amorphous InGaZnO4 (cooled at 270 K/ps), 13 O atoms (those within 4 Å of the defect) at an O vacancy holding one H (charge -1; as H on metal; the missing O was bonded to 1 In, 1 Ga and 2 Zn; nearest metals Ga at 1.9 Å, Zn at 2.1 Å, In at 2.3 Å, Ga at 2.4 Å and Zn at 2.5 Å)
functional: DFT (r2SCAN)
remark: not checked against measurements; a learned potential made the glass; metals trap two of the electrons, and in HSE06 such forms are almost never as stable as charge +1; without the cell's charged background, about 0.2 eV higher per unit of positive charge
mean O 1s ΔBE (initial state, same atoms, defective minus defect-free): 0.13 eV